Simulation summary

C₁₈H₁₂N₄ in #2 (under 1 GPa) was studied in DD-r2SCANH, where its computed energy band gap equals 2.79 eV. Within HLE16, SrCu2O2 in I41/amd is found to have a hole effective mass (harmonic mean over directions) of 1.337 m_0.